the gas-phase reaction RuBr2 → RuBr + Br / ωB97M(2)//PBE0-D3(BJ) (remark: not checked against measurements; spin-orbit coupling is treated only roughly) / bond dissociation enthalpy at 298 K 337.9 kJ/mol
3C-carborundum (space group F$\bar{4}$3m, cubic), vanadium atom occupying a C lattice site, charge state +3, V relaxed off-center, resembling an interstitial–vacancy pair / r2SCAN / on-site force constant of V (softest direction) 25.6 eV/Å² / on-site force constant of V (intermediate direction) 31.5 eV/Å² / on-site force constant of V (stiffest direction) 31.5 eV/Å²
NO adsorbed on the fluorinated α-Al$_{2}$O$_{3}$(0001) surface with a bridging F density of 15.3 nm⁻², not dissociated, surface concentration 0.73E14 cm-2 / r2SCAN+rVV10 / shortest nonbonded distance from adsorbate N to surface F 2.96 Å / largest change in N-O bond length on adsorption 0.000 Å
cod adsorbed on Cu(111), cod: 1,5-cyclooctadiene / optB88-vdW//rev-vdW-DF2 (remark: the same calculation in rev-vdW-DF2 missed its lab check on binding energies) / harmonic free energy of adsorption at 10 Pa (200 °C) 0.37 eV / harmonic free energy of adsorption at 10 Pa (300 °C) 0.61 eV / harmonic free energy of adsorption at 10 Pa (400 °C) 0.86 eV
single Ag atom on unsupported pristine trigonal-prismatic (1H) monolayer WSe$_{2}$ at 6% equibiaxial tensile strain, at the transition state for crossing the sheet / r2SCAN+rVV10 / distance from the sheet's mid-plane 2.24 Å / Bader charge of Ag 0.27 e / Hirshfeld moment of Ag 0.01 μB / net spin moment 1 μB / shortest Ag-Se distance 2.45 Å / shortest Ag-W distance 2.75 Å
polar orthorhombic (Pca21) HfO$_{2}$ with Y on 6.25% of the cation sites and compensating vacancies on 1.56% of the O sites, (001)-oriented film at -2% biaxial strain, single Hf$_{30}$Y$_{2}$O$_{63}$ special quasirandom structure / LDA (remark: not checked against measurements) / mean static permittivity (at fixed strain) 20.1 / static permittivity normal to the film (at fixed strain) 21.5 / mean optical permittivity 5.10 / static permittivity along the long axis a (at fixed strain) 17.7 / static permittivity along b (at fixed strain) 21.2 / static permittivity along the polar axis c (at fixed strain) 21.5
(bis(trimethylsilyl)amido)diethylindium adsorbed on α-cristobalite SiO2(101) with 4.9 single silanols per nm², not dissociated, surface concentration 0.61E14 cm-2 / r2SCAN+rVV10 (remark: this method missed its lab check) / adsorption energy (negative if bound) -1.19 eV
amorphous In-Ga-Zn oxide (In:Ga:Zn = 3:1:1), In atom (bonded to 6 O; to 7 O without the defect; 3.92 Å from the defect) at an O vacancy (charge +2; the missing O was bonded to 2 In and 2 Zn; nearest metals In at 2.0 Å, Zn at 2.3 Å, Zn at 2.3 Å, In at 3.0 Å and Zn at 3.4 Å) / r2SCAN (remark: such values missed their lab check, which had only other elements; a learned potential made the glass; includes a lasting rearrangement of the glass) / quadrupole coupling C_Q of ¹¹⁵In 334 MHz / field-gradient asymmetry η 0.85